DFT results

Task: estimate the r2SCAN+rVV10 with HSE06 band edges result for I-42d ZnSiAs2(110) on Pm-3m RbHgF3(110).
Answer: valence offset (film less substrate) 2.05 eV and conduction offset (film less substrate) 1.52 eV

Task: estimate the r2SCAN with HSE06 band edges result for the crystalline Tc3Nb/hafnium oxide interface, with 2 O/nm² at the interface (remark: a learned potential made the glass; doubtful).
Answer: hole barrier 3.676 eV

Task: estimate the r2SCAN+rVV10 with HSE06 band edges result for 1L bismuth oxybromide supported on tantalum nitride (100) (remark: this method failed a lab check: a barrier's change between two contacts, against spectra).
Answer: hole barrier 3.896 eV

Task: estimate the HSE result for the InGaP2(100) [P-4m2] [zincblende (110)]/InGaAs2(112) [P-4m2] [zincblende (110)] interface, fit 3 (remark: not checked against measurements).
Answer: valence offset (film less substrate) -0.49 eV and conduction offset (film less substrate) 0.71 eV

Task: estimate the r²SCAN result for As_Si at the MoSi2(110)/Si(111) interface (incorporated dose: 1.95x10^14 at/cm2) (remark: the contact is strongly strained; an idealized interface; this method failed its lab check).
Answer: segregation energy (from the interior of Si) -0.57 eV, segregation energy (from the interior of MoSi2) -1.21 eV and partition energy (inside MoSi2 less inside Si) 0.65 eV

Q: What does HSE06 + SOC give for CdTe/Cd0.3125Mg0.6875Te on CdTe(001)?
A: The electron barrier from the first layer into the second is 0.618 eV, the hole barrier from the first layer into the second is 0.429 eV, the calculated first layer's gap is 1.266 eV and the calculated second layer's gap is 2.313 eV.

Task: estimate the r2SCAN+rVV10 result for 1L hafnium disulfide supported on ruthenium dioxide (110).
Answer: unrelaxed work of separation 0.329 J/m², spacing 2.433 Å, work function of the contact 5.498 eV and change of vacuum level on adding the sheet 0.024 eV

Task: estimate the HSE result for indium impurity on the gallium site at the ErAs(001)-on-GaAs(001) interface, arsenic-terminated (incorporated dose: 1.56x10^14 at/cm2) (remark: an idealized interface; the same calculation in r2SCAN failed its lab check on Si and Ge).
Answer: segregation energy (from the interior of GaAs) -0.20 eV

Task: estimate the r²SCAN result for largely disordered ReZr on amorphous HfO2 with 4.5 O/nm² between them (remark: a learned potential made the glass).
Answer: work function of the parted electrode 3.646 eV

Q: What does r2SCAN+rVV10 give for tantalum nitride (10-11) [P-6m2] on Ag2BaS2(0001) [P-3m1]?
A: The shortest distance across is 2.58 Å and the interface dipole is 0.93 eV.

Q: What does r2SCAN with hybrid band edges give for the Ge0.6Ga0.4O1.8/4H-SiC heterojunction (remark: a learned potential made the glass)?
A: The hole barrier is 3.045 eV.

Task: estimate the HSE06 + SOC result for the Al0.3125Ga0.6875N/In0.125Ga0.875N heterojunction (substrate: GaN(0001)) (remark: this method failed a lab check: barrier for holes).
Answer: hole barrier from the first layer into the second -0.338 eV